{"formula": "Si-I", "case": "interstitial Y (Y_{i}), charge +2, spin 1/2, about C3v symmetry", "xc": "HSE06", "total spin-up minus spin-down population of the Si atoms [electrons]": 0.81, "total spin-up minus spin-down population of the Y atoms [electrons]": 0.19}